Simulation summary

compound; symmetry; functional; ħω_p [eV]; r.m.s. Fermi speed [×10⁵ m/s]; resistivity–mean free path product (ρλ) [×10⁻¹⁶ Ω m²]; ħω_p,min [eV]; ωp,max [eV]; ρλ product along the best axis [×10⁻¹⁶ Ω m²]
HfZr2Au; #123; r²SCAN; 3.24; 3.61; 18.7; 2.79; 3.45; 16.6
CaLaSb; #139; r2SCAN+rVV10; 2.27; 3.74; 36.2; 0.98; 2.70; 25.6
ordered SrIn0.5Al0.5; #38; r²SCAN; 3.41; 5.33; 24.0; 1.65; 5.12; 11.6
Zr2AlSi; #38; r²SCAN; 3.80; 4.68; 16.6; 3.19; 4.68; 10.8
Sc2ZrRh3Si3; #38; r²SCAN; 3.83; 4.23; 15.8; 1.75; 6.07; 6.83
BaAu11Sn; C2/m; r²SCAN; 4.32; 7.67; 21.2; 3.83; 4.74; 17.9
La2RhPdAs2O2; #115; r²SCAN; 3.72; 5.01; 18.1; 0.39; 4.55; 12.1
HfCoB3; #63; r²SCAN; 2.52; 3.94; 32.6; 2.31; 2.76; 26.2
Sr4Pt2Ag; #8; r²SCAN; 2.34; 4.45; 43.2; 1.71; 2.84; 29.9
Co2AuSi4; #166; r²SCAN; 5.69; 6.88; 10.8; 2.62; 6.72; 7.73
CaAlSn2; #139; r²SCAN; 4.50; 8.18; 22.1; 1.65; 5.39; 15.7
Sr2Rh4SnSb3; #115; r²SCAN; 3.97; 5.03; 16.4; 3.08; 4.34; 13.1